First-principles data

[DFT (PBE)] InTaO4 (Cmmm): CBM effective mass = 0.59 m0
[PBE+D3(BJ)] Al8P7As (Cm), +2% biaxial strain in the (010) plane (remark: doubtful): CBM effective mass = 0.21 m0